Simulation summary

reaction Ru(acac)3(g) + 3/2 CH3CH(CH3)OH(g) → Ru(s) + 3/2 CH3C(CH3)O(g) + 6 C2H4(g) + 3 CO2(g), acac: acetylacetonate by ωB97M(2) with measured sublimation enthalpies (remark: the same calculation in ωB97M-V missed its lab check) -> ΔH_r at 298 K 3.26 eV
the reaction Rh(hfac)(CO)2(g) + Zn(C2H5)2(g) → Rh(s) + Zn(C2H5)(hfac)(g) + 1/2 C2H4(g) + 1/2 C2H6(g) + 2 CO(g), hfac: hexafluoroacetylacetonate by CCSD(T) with measured sublimation enthalpies -> ΔH_r at 298 K -0.43 eV